Computed values

Compound & Symmetry & System & Theory & Remark & Result \\
\hline
rearranged surface-fluorinated m-ZrO2(-111) slab bearing F, with a further 2 F substituted for each of 0.8 O atoms per nm² & - & lateral cell area of 1.33 nm² & r2SCAN+rVV10 & a rebuilt layer, which a real surface needn't reach; from a provisional projection & ⟨ICOHP⟩ of F–Zr bonds, added F bound to 2 Zr -3.72 eV; average F–Zr ICOBI of added F atoms coordinated to 2 Zr 0.41 \\
calcium and tantalum co-doped GaN, hexagonal BN-like polymorph with planarity enforced, 4.17% and 2.08% of cation sites respectively & - & 0 GPa, Ga45Ca2TaN48 quasirandom supercell, single configuration & LDA & not checked against measurements & cell length a 3.315 angstrom; unit-cell parameter c 4.645 angstrom \\
CH3N(C)CH2CNCH* → CH3N(C)CH2CNC* + H* on Ni(111) & - & - & harmonic transition-state theory on r2SCAN+rVV10//rev-vdW-DF2 & the same calculation in rev-vdW-DF2 missed its lab check on barriers & base-10 logarithm of the forward reaction rate constant in s⁻¹ at 200 °C 8.7; base-10 logarithm of the forward reaction rate constant in s⁻¹ at 300 °C 9.5; base-10 logarithm of the forward reaction rate constant in s⁻¹ at 400 °C 10.0; log10 kb (s⁻¹ per site, unit coverages) at 300 °C 7.3 \\
InGaZnO4 in a low-density amorphous state at 4.75 g/cm³ & - & Zn atom (bonded to 4 O at 1.91 to 2.02 Å), sample 2, generated by quenching, no defect introduced & HSE06 on r2SCAN geometries & such values missed their lab check; a learned potential made the glass & ⁶⁷Zn quadrupole coupling C_Q (eQV_zz/h) -22.1 MHz \\
the gas-phase reaction Y(NiPr2)3 → YH(NiPr2)2 + iPrN=CMe2 & - & - & r2SCAN-D4//PBE0-D3(BJ) & not checked against measurements & reaction enthalpy change, ΔH_rxn (298 K) 177.2 kJ/mol \\
AlH3 adsorbed on the Cu (111) facet & - & - & rev-vdW-DF2 & some starts fell apart, so it may be short-lived & ZPE change on adsorption 0.07 eV; Bader charge on the adsorbate (net) 0.28 e; work function change upon adsorption at one adsorbate per 0.9 nm² 0.01 eV; highest-frequency harmonic mode of the adsorbate 1901 cm⁻¹ \\
amorphous In-Ga oxide (In:Ga = 1:5) & - & Ga atom (neighbours O at 1.88, 1.89, 1.97 and 2.02 Å; H at 1.68 Å; nearest metal Ga at 2.96 Å; 1.68 Å from the defect) at an O vacancy holding two H (charge +1; as two H on metals; the missing O was bonded to 1 In and 3 Ga; nearest metals Ga at 2.1 Å, Ga at 2.3 Å, In at 2.3 Å, Ga at 2.9 Å and In at 3.6 Å) & LAK on r2SCAN geometries & a learned potential made the glass; the structure isn't a minimum in HSE06; the isotropic part lacks core polarization; this form is never the stable one in HSE06 & isotropic hyperfine coupling a_iso of gallium-69 28.1 MHz; ⁶⁹Ga hyperfine tensor principal component with the smallest absolute value 23.6 MHz; ⁶⁹Ga hyperfine coupling Ayy (intermediate-magnitude principal value) 25.6 MHz; ⁶⁹Ga hyperfine principal value (largest in magnitude) 35.0 MHz \\
S + Pb system (two neutral atoms in free space) & - & lowest electronic state obtained, classical binary collision, repulsive part of the potential only, lead on sulfur at rest, incident energy in the lab frame & scalar-relativistic r2SCAN & not checked against measurements & Sn at 746 eV 776 eV Å²; Sn at 2239 eV 1430 eV Å²; Sn at 7463 eV 2570 eV Å²; Sn at 22389 eV 3910 eV Å² \\
InP & F-43m & in tension along [210], other stresses relaxed & r²SCAN & - & lateral strain ε_lat normal to the plane containing the load axis and [001] at 1% longitudinal tensile strain -0.2 %; lateral strain ε_lat normal to the plane containing the load axis and [001] at 2.5% longitudinal tensile strain -0.4 %; lateral strain ε_lat normal to the plane containing the load axis and [001] at 5% longitudinal tensile strain -0.7 %; lateral strain ε_lat normal to the plane containing the load axis and [001] at 7.5% longitudinal tensile strain -0.9 %; lateral strain ε_lat normal to the plane containing the load axis and [001] at 10% longitudinal tensile strain -0.9 %; lateral strain ε_lat normal to the plane containing the load axis and [001] at 12.5% longitudinal tensile strain -0.8 % \\
amorphous mixed oxide of indium, gallium and zinc in the atomic proportions 1:3:6 & - & O atom (neighbours Ga at 1.84 Å (which has 4 O), Ga at 1.87 Å (5 O), Zn at 1.92 Å (4 O)), sample 4, generated by quenching, no defect introduced & HSE06 ΔSCF on r2SCAN geometries & not checked against measurements; a learned potential made the glass & O 1s XPS binding energy shift vs. the mean over O atoms in the defect-free film 0.31 eV \\
β-silicon nitride & - & Ta substitutional on Si (Ta(Si)), defects of charge +1 at 1×10²⁰ cm⁻³, no scattering by free electrons or holes, mean over crystal directions & PBEsol (partly with r2SCAN force constants) + T-matrix and Boltzmann transport & the same calculation in r2SCAN missed its lab check on dopants that give free carriers; the defect's scattering is probably a little low; this method makes the pure crystal's conductivity far too high & 200 K lattice thermal conductivity 62.0 W/m·K; 400 K lattice thermal conductivity 42.7 W/m·K; 600 K lattice thermal conductivity 32.4 W/m·K \\
amorphous oxide of In and Ga in the atomic ratio 1:1 & - & In atom (with a share of the trapped electrons; neighbours O at 2.15, 2.19, 2.20, 2.20 and 2.50 Å; nearest metal In at 2.78 Å; 3.6 Å from the defect) at interstitial H (charge -1; as a hydroxyl; nearest metals Ga at 2.5 Å, In at 2.7 Å, Ga at 2.8 Å, In at 3.1 Å and Ga at 3.3 Å) & r2SCAN ΔSCF & not checked against measurements; a learned potential made the glass; it may ionize in a larger cell; metals trap two of the electrons, and in HSE06 such forms are almost never as stable as charge +1; includes a lasting rearrangement of the glass; without the cell's charged background, about 0.2 eV higher per unit of positive charge & In 3d XPS binding energy shift vs. the mean over In atoms in the defect-free film -0.60 eV \\